{"formula": "Be3ZnPo4", "sg": "I-42m", "xc": "DFT (r2SCAN)", "average volume per atom [Å³/atom]": 26.8}
{"formula": "Ga2 Ge2 Li1", "sg": "P3m1, No. 156", "xc": "r2SCAN+rVV10", "average volume per atom [Å³/atom]": 19.3}